Simulation summary

Compound	Space group	Case	experiment	Functional	Result
Hf2Zr3Al	R32	Sc substituting for Hf, 1 in 8	-	PBEsol	unit cell dimension a 5.433 Å; cell length c 14.85 Å; average nearest-neighbor distance at the 12-coordinate dopant site 3.143 Å; ΔV<sub>atom</sub>/V<sub>atom</sub> 0.238 %
Mg2CdZnO4	Pm	Cu substituting for Zn, 1 in 4	-	PBE	unit cell dimension a 5.407 Å; unit cell dimension b 3.379 Å; cell length c 5.836 Å; average nearest-neighbor distance at the 4-coordinate dopant site 2.006 Å; ΔV<sub>atom</sub>/V<sub>atom</sub> -0.264 %
wurtzite AlN	P63mc	S substituting for N, 1 in 24	-	PBE	unit cell dimension a 3.158 Å; cell length c 5.092 Å; average nearest-neighbor distance at the 4-coordinate dopant site 2.254 Å; ΔV<sub>atom</sub>/V<sub>atom</sub> 3.296 %
hexagonal MoNiP	P-62m	Sb-for-P substitution (3-fold site), 1 in 9	-	PBE	unit cell dimension a 5.921 Å; cell length c 3.792 Å; average nearest-neighbor distance at the 3-coordinate dopant site 2.410 Å; ΔV<sub>atom</sub>/V<sub>atom</sub> 3.440 %
α-NaS	-	-	a = 7.629, c = 5.394 Å (α, Na2O2 type, X-ray diffraction)	PBEsol	unit cell dimension a 7.589 Å; cell length c 5.268 Å
trigonal Hf<sub>3</sub>TaSe<sub>7</sub>Te	P3m1	Nb-for-Ta substitution, 1 in 4	-	rVV10	unit cell dimension a 3.751 Å; cell length c 25.23 Å; average nearest-neighbor distance at the 6-coordinate dopant site 2.691 Å; ΔV<sub>atom</sub>/V<sub>atom</sub> 0.026 %
BiF5	I4/m	Hf substituting for Bi, 1 in 4	-	PBE+D3(BJ)	unit cell dimension a 6.686 Å; cell length c 4.273 Å; average nearest-neighbor distance at the 6-coordinate dopant site 2.039 Å; ΔV<sub>atom</sub>/V<sub>atom</sub> 0.389 %
rhombohedral Mg<sub>2</sub>SSe	R-3m	As-for-S substitution, 1 in 8	-	PBEsol	unit cell dimension a 3.775 Å; cell length c 36.91 Å; average nearest-neighbor distance at the 6-coordinate dopant site 2.671 Å; ΔV<sub>atom</sub>/V<sub>atom</sub> 1.166 %
rhombohedral InGaS<sub>3</sub>	R3c	-	-	LDA	unit cell dimension a 6.309 Å; cell length c 16.88 Å; calculated density 4.808 g/cm3; mean nearest-neighbor separation 2.410 Å; In–neighbour distance averaged over the 6 closest atoms 2.584 Å
Au	Fm-3m	-	a = 4.07 Å (face-centered cubic, 293 K, printed as angstrom, possibly old kX scale), density 19.3 g/cm³ (pure)	PBE	unit cell dimension a 4.174 Å; calculated density 17.99 g/cm3; mean nearest-neighbor separation 2.952 Å; Au–neighbour distance averaged over the 12 closest atoms 2.952 Å
tetragonal Cs<sub>2</sub>IBr	P4/mmm	Se-for-Br substitution, 1 in 8	-	PBEsol	unit cell dimension a 5.270 Å; cell length c 7.455 Å; average nearest-neighbor distance at the 6-coordinate dopant site 3.757 Å; ΔV<sub>atom</sub>/V<sub>atom</sub> 0.142 %
monoclinic Au<sub>3</sub>Ag<sub>4</sub>In<sub>5</sub>	Cm	-	-	r2SCAN	unit cell dimension a 9.568 Å; unit cell dimension b 5.711 Å; cell length c 9.525 Å; calculated density 10.86 g/cm3; mean nearest-neighbor separation 2.802 Å; β (conventional cell) 110.2 degrees